First-principles data

Within HSE06 on r2SCAN geometries, an O atom (bonded to 2 In and 1 Zn; 3.23 Å from the defect) at an O vacancy holding one H (charge +1; as H on metal; the missing O was bonded to 1 In, 1 Ga and 1 Zn; nearest metals Zn at 1.9 Å, Ga at 2.0 Å, In at 2.2 Å, Ga at 2.6 Å and Ga at 2.9 Å) in glassy InGaZnO4 (remark: such values missed their lab check; a learned potential made the glass) is found to have a quadrupole coupling C_Q of ¹⁷O of 5.99 MHz.
An O atom (bonded to 2 In and 2 Zn at 1.91 to 2.28 Å) in amorphous indium gallium zinc oxide with an atomic ratio of In:Ga:Zn = 1:1:2 (defect-free quenched configuration #3) was studied in DFT (r2SCAN) (remark: such values missed their lab check; a learned potential made the glass), where its quadrupole coupling C_Q of ¹⁷O equals -2.70 MHz and its field-gradient asymmetry η equals 0.54.
Within LAK on r2SCAN geometries, an O atom (bonded to 2 Ga and 2 Zn at 1.87 to 2.12 Å) in amorphous gallium zinc oxide with an atomic Ga:Zn ratio of 1:1 (defect-free quenched configuration #1) (remark: such values missed their lab check; a learned potential made the glass) is found to have a quadrupole coupling C_Q of ¹⁷O of -3.29 MHz.
Within DFT (r2SCAN), an O atom (bonded to 1 In, 1 Ga and 1 Zn; 3.89 Å from the defect) at interstitial H (charge -1; as a hydroxyl; nearest metals Ga at 2.4 Å, Zn at 2.5 Å, Ga at 2.8 Å, Ga at 2.9 Å and In at 3.0 Å) in amorphous indium gallium zinc oxide with an atomic ratio of In:Ga:Zn = 4:2:3 (remark: such values missed their lab check; a learned potential made the glass; it may ionize in a larger cell; metals trap two of the electrons, and in HSE06 such forms are almost never as stable as charge +1; includes a lasting rearrangement of the glass) is found to have a quadrupole coupling C_Q of ¹⁷O of 6.84 MHz and a field-gradient asymmetry η of 0.30.
Within HSE06 on r2SCAN geometries, an O atom (bonded to 1 In and 2 Ga at 1.83 to 2.14 Å) (the 3rd highest in coupling of 3 such) in amorphous indium gallium zinc oxide with an atomic ratio of In:Ga:Zn = 1:4:1 (defect-free quenched configuration #2) (remark: such values missed their lab check; a learned potential made the glass) is found to have a quadrupole coupling C_Q of ¹⁷O of 5.25 MHz.
An O atom (bonded to 2 In and 1 Ga; 3.66 Å from the defect) at interstitial H (charge +1; as a hydroxyl; nearest metals In at 2.6 Å, In at 2.7 Å, Ga at 2.8 Å, In at 2.8 Å and Ga at 2.9 Å) in amorphous indium gallium oxide with an atomic In:Ga ratio of 1:1 was studied in LAK on r2SCAN geometries (remark: such values missed their lab check; a learned potential made the glass), where its quadrupole coupling C_Q of ¹⁷O equals 5.23 MHz.
An O atom (bonded to 2 In, 1 Ga and 1 Zn; 3.89 Å from the defect) at an O vacancy holding two H (charge +2; as one H on metal and a hydroxyl; the missing O was bonded to 1 In, 1 Ga and 2 Zn; nearest metals In at 1.8 Å, Zn at 2.0 Å, Zn at 2.2 Å, Ga at 2.4 Å and Zn at 3.6 Å) in amorphous indium gallium zinc oxide with an atomic ratio of In:Ga:Zn = 2:1:1 was studied in DFT (r2SCAN) (remark: such values missed their lab check; a learned potential made the glass), where its quadrupole coupling C_Q of ¹⁷O equals 0.63 MHz and its field-gradient asymmetry η equals 0.12.
Within HSE06 on r2SCAN geometries, an O atom (bonded to 1 In and 3 Zn; 3.76 Å from the defect) at an O vacancy (charge 0; the missing O was bonded to 3 In; nearest metals In at 1.8 Å, In at 1.9 Å, In at 2.3 Å, Zn at 3.1 Å and Zn at 3.2 Å) in amorphous indium zinc oxide with an atomic In:Zn ratio of 1:5 (remark: such values missed their lab check; a learned potential made the glass) is found to have a quadrupole coupling C_Q of ¹⁷O of -2.44 MHz.
An O atom (bonded to 3 In; 3.30 Å from the defect) at an O vacancy holding one H (charge -1; as H on metal; the missing O was bonded to 3 In; nearest metals In at 1.4 Å, In at 1.9 Å, In at 2.3 Å, In at 3.1 Å and In at 3.8 Å) in glassy In2O3 was studied in DFT (r2SCAN) (remark: such values missed their lab check; a learned potential made the glass; metals trap two of the electrons, and in HSE06 such forms are almost never as stable as charge +1), where its quadrupole coupling C_Q of ¹⁷O equals 4.84 MHz and its field-gradient asymmetry η equals 0.58.
An O atom (bonded to 1 In and 3 Zn at 1.98 to 2.20 Å) in amorphous indium gallium zinc oxide with an atomic ratio of In:Ga:Zn = 3:1:2 (defect-free quenched configuration #3) was studied in HSE06 on r2SCAN geometries (remark: such values missed their lab check; a learned potential made the glass), where its quadrupole coupling C_Q of ¹⁷O equals -3.26 MHz.
An O atom (bonded to 2 Ga and 1 Zn; 3.11 Å from the defect) at interstitial H (charge -1; as a hydroxyl; nearest metals Ga at 2.5 Å, Zn at 2.5 Å, Ga at 2.6 Å, In at 3.0 Å and Zn at 3.4 Å) in amorphous indium gallium zinc oxide with an atomic ratio of In:Ga:Zn = 1:3:2 was studied in DFT (r2SCAN) (remark: such values missed their lab check; a learned potential made the glass; metals trap two of the electrons, and in HSE06 such forms are almost never as stable as charge +1), where its quadrupole coupling C_Q of ¹⁷O equals 5.21 MHz and its field-gradient asymmetry η equals 0.48.
An O atom (bonded to 1 Ga and 2 Zn at 1.82 to 1.92 Å) in amorphous indium gallium zinc oxide with an atomic ratio of In:Ga:Zn = 1:3:6 (defect-free quenched configuration #1) was studied in r2SCAN with semicore states (remark: such values missed their lab check; a learned potential made the glass), where its quadrupole coupling C_Q of ¹⁷O equals 5.79 MHz.